Calculated properties

Crystal  System  Theory  Remark  Result
hydrogenated amorphous silicon carbonitride (SiCN:H) with 39% H (modelled as Si36N22C28H54)  reaction Si-CH3 + HF → Si-F + CH4 of one molecule with one Si-CH3 bond, at one 1.87 Å bond picked as typical, with the attacked Si bonded to 1 H and 3 C, and the leaving C to 3 H and 1 Si at angles of 105°, 113° and 114° to the bond  rev-vdW-DF2 on r²SCAN+rVV10 geometries  the same calculation in r2SCAN+rVV10 missed its lab check on reaction energies; the glass is a bond-switching model  energy change on reaction (starting from the free gas and the empty glass, by-product lost to the gas phase, negative if energetically favoured) -1.53 eV
gas-phase dissociative electron attachment e⁻ + MoCl4(OtBu) → MoCl3(OtBu) + Cl⁻  -  PBE0-D3(BJ)//ωB97X-D3(BJ)  not checked against measurements  reaction threshold energy from thermochemistry at 0 K -1.11 eV